{"formula": "cubic Ti-Mo-Au compound Ti2MoAu", "sg": "Fm-3m, No. 225", "xc": "PBEsol", "lowest optical-branch frequency at the BZ center (negative for an imaginary mode) [cm-1]": 160.2}
{"formula": "trigonal aluminum tin oxide AlSnO3", "sg": "P-31m, No. 162", "xc": "PBEsol", "lowest optical-branch frequency at the BZ center (negative for an imaginary mode) [cm-1]": 135.6}